Calculated properties

At the r²SCAN+rVV10 level, La8Sn3Sb3 (space group C2) shows a mean atoms-in-molecules (AIM) basin volume for La of 26.0 Å3, a mean atoms-in-molecules (AIM) basin volume for Sn of 42.5 Å3 and a mean atoms-in-molecules (AIM) basin volume for Sb of 42.1 Å3.
At the r²SCAN level, Mg4Pt2InSi (space group P-6m2) shows a mean atoms-in-molecules (AIM) basin volume for Mg of 6.5 Å3, a mean atoms-in-molecules (AIM) basin volume for Pt of 37.6 Å3, a mean atoms-in-molecules (AIM) basin volume for In of 22.8 Å3 and a mean atoms-in-molecules (AIM) basin volume for Si of 22.5 Å3.
According to r²SCAN, α-LiSiON has a mean atoms-in-molecules (AIM) basin volume for Li of 3.1 Å3, a mean atoms-in-molecules (AIM) basin volume for Si of 3.0 Å3, a mean atoms-in-molecules (AIM) basin volume for O of 17.3 Å3 and a mean atoms-in-molecules (AIM) basin volume for N of 15.6 Å3.
At the r²SCAN level, CaMg4In2 (space group P42/mnm) shows a mean atoms-in-molecules (AIM) basin volume for Ca of 17.1 Å3, a mean atoms-in-molecules (AIM) basin volume for Mg of 11.3 Å3 and a mean atoms-in-molecules (AIM) basin volume for In of 56.8 Å3.
According to r²SCAN, Ti2V4Si3C3 (space group C2/c) has a mean atoms-in-molecules (AIM) basin volume for Ti of 8.9 Å3, a mean atoms-in-molecules (AIM) basin volume for V of 8.9 Å3, a mean atoms-in-molecules (AIM) basin volume for Si of 17.8 Å3 and a mean atoms-in-molecules (AIM) basin volume for C of 11.0 Å3.
At the r²SCAN+rVV10 level, Tl2YInCl6 (space group R3) shows a mean atoms-in-molecules (AIM) basin volume for Tl of 33.5 Å3, a mean atoms-in-molecules (AIM) basin volume for Y of 13.9 Å3, a mean atoms-in-molecules (AIM) basin volume for In of 29.5 Å3 and a mean atoms-in-molecules (AIM) basin volume for Cl of 32.2 Å3.
At the r²SCAN level, HfZr2Pt (space group P4/mmm) shows a mean atoms-in-molecules (AIM) basin volume for Hf of 22.1 Å3, a mean atoms-in-molecules (AIM) basin volume for Zr of 16.9 Å3 and a mean atoms-in-molecules (AIM) basin volume for Pt of 24.9 Å3.
According to r²SCAN, ZnAl4O7 (space group C2/c) has a mean atoms-in-molecules (AIM) basin volume for Zn of 10.1 Å3, a mean atoms-in-molecules (AIM) basin volume for Al of 3.5 Å3 and a mean atoms-in-molecules (AIM) basin volume for O of 16.0 Å3.
At the r²SCAN level, Y3Pt7Au2 (space group R-3m) shows a mean atoms-in-molecules (AIM) basin volume for Y of 15.1 Å3, a mean atoms-in-molecules (AIM) basin volume for Pt of 20.1 Å3 and a mean atoms-in-molecules (AIM) basin volume for Au of 19.7 Å3.
At the r²SCAN+U+rVV10 level, Ti3BrCl7 (space group P1) shows a mean atoms-in-molecules (AIM) basin volume for Ti of 10.1 Å3, a mean atoms-in-molecules (AIM) basin volume for Br of 30.7 Å3 and a mean atoms-in-molecules (AIM) basin volume for Cl of 28.7 Å3.
At the r²SCAN level, Ti2MnPt (space group P4/mmm) shows a mean atoms-in-molecules (AIM) basin volume for Ti of 10.4 Å3, a mean atoms-in-molecules (AIM) basin volume for Mn of 16.0 Å3 and a mean atoms-in-molecules (AIM) basin volume for Pt of 23.9 Å3.
At the r²SCAN level, Ba2EuTaO6 (space group R-3) shows a mean atoms-in-molecules (AIM) basin volume for Ba of 23.2 Å3, a mean atoms-in-molecules (AIM) basin volume for Eu of 14.5 Å3, a mean atoms-in-molecules (AIM) basin volume for Ta of 8.9 Å3 and a mean atoms-in-molecules (AIM) basin volume for O of 14.2 Å3.